Simulation summary

- TiPt<sub>2</sub>Cu intermetallic in P4/mmm, (110) face, 11.4 Å thin film: DFT-r2SCAN WF 4.77 eV
- TaV2Fe3 in P4/mmm, (101) surface, 10.7 Å film: DFT-PBEsol WF 4.02 eV
- Y2PtIn, (110) film, about 10 Å thick (on the ordered crystal's own axes), with Al for the outermost In: DFT-HSE06 WF 3.41 eV
- Y2RhGa3, (10-10) film, about 14 Å thick (on the ordered crystal's own axes): mBEEF WF 3.19 eV
- Mg<sub>2</sub>Pd<sub>5</sub>Al intermetallic in Pbam, (100) face, 8.1 Å thin film: DFT-HSE06 WF 4.06 eV
- (100)-oriented ordered InP<sub>0.2</sub>As<sub>0.8</sub> surface in I4/mmm, 7.9 Å thin film: optPBE-vdW WF 4.93 eV
- Mg<sub>3</sub>MoN<sub>3</sub> (magnesium molybdenum nitride) in Cmcm, (001) face, 8.9 Å thin film: DFT-PBEsol WF 3.28 eV
- Mn<sub>2</sub>Fe<sub>4</sub>Ni intermetallic in R-3m, (11-20) face, 3.6 Å thin film: DFT-PBEsol (remark: doubtful) WF 4.26 eV
- HfTe2 in R-3m, sheet, 3 layers: GAM (remark: doubtful) WF 4.57 eV
- Fe2NiTe2 in Ibam, sheet, 2 layers: r2SCAN+rVV10 WF 4.33 eV
- MnFe<sub>2</sub>Ni intermetallic in R-3m, (11-20) face, 3.6 Å thin film: DFT-HSE06 (remark: doubtful) WF 3.67 eV
- (110)-oriented ordered Ba<sub>0.5</sub>Sr<sub>0.5</sub> surface in I4<sub>1</sub>/amd, 10.1 Å thin film: DFT-PBEsol WF 2.50 eV
- Co<sub>3</sub>AgCu<sub>3</sub> intermetallic in R3m, (11-20) face, 5.1 Å thin film: DFT-PBEsol WF 4.47 eV
- Ni<sub>2</sub>AuZn intermetallic, thin (100)-oriented layer, thickness ≈ 8 Å, indices referred to the ordered cell: DFT-r2SCAN (remark: doubtful: the cells may be in different spin or electronic states, so their differences needn't come from the stated change) WF 4.99 eV
- RuCoNi<sub>2</sub> intermetallic in R-3m, (10-10) face, 5.1 Å thin film: DFT-PBEsol WF 4.82 eV
- TaPd intermetallic in P4/nmm, (110) face, 11.6 Å thin film: DFT (LDA) WF 4.87 eV
- MgSc<sub>2</sub>Pd<sub>3</sub> intermetallic in P4/mmm, (110) face, 9.3 Å thin film: DFT-r2SCAN WF 3.80 eV
- PuCu<sub>2</sub>Si<sub>2</sub> (plutonium copper silicide) in I4/mmm, (100) face, 3.9 Å thin film: DFT (LDA) (remark: not the ground state) WF 4.29 eV
- Ag<sub>2</sub>In<sub>2</sub>Sn intermetallic in P4/mbm, (101) face, 9.1 Å thin film: MVS WF 4.11 eV
- Au<sub>2</sub>Ag<sub>2</sub>SnBi intermetallic in I4mm, (100) face, 4.1 Å thin film: SG4 WF 3.61 eV
- HfIrCuAl intermetallic in F-43m, (110) face, 6.6 Å thin film: vdW-DF-cx WF 3.94 eV
- Hf4InC2As in P-6m2, (11-20) surface, 6.7 Å film: DFT-HSE06 WF 3.52 eV
- (10-10)-oriented Zr<sub>6</sub>CN<sub>2</sub> surface in P-31m, 4.9 Å thin film: DFT (LDA) WF 3.34 eV
- SrTl3, (111) film, about 8 Å thick: DFT-r2SCAN WF 3.21 eV
- CaY2Ru in P4/mmm, (110) surface, 12.0 Å film: DFT-PBEsol WF 3.14 eV
- CaMgGa<sub>2</sub> intermetallic in Fm-3m, (110) face, 12.2 Å thin film: DFT (LDA) WF 3.30 eV
- PuSb2 in Cmce, (110) surface, 8.6 Å film: rVV10 WF 3.89 eV
- Hf2NiCu3Ga2 in P3m1, (11-20) surface, 6.2 Å film: DFT-r2SCAN WF 4.81 eV
- (11-20)-oriented ordered In<sub>0.5</sub>Ga<sub>0.5</sub>As surface in R-3m, 3.9 Å thin film: DFT-r2SCAN WF 4.80 eV
- HfVGe (hafnium vanadium germanide) in P4/nmm, (100) face, 3.7 Å thin film: DFT-PBEsol WF 4.01 eV
- CuInGa3 in P21/m, (010) surface, 7.8 Å film: DFT-HSE06 WF 4.24 eV
- TiCu<sub>2</sub> intermetallic in Cmcm, (100) face, 7.9 Å thin film: WC WF 4.73 eV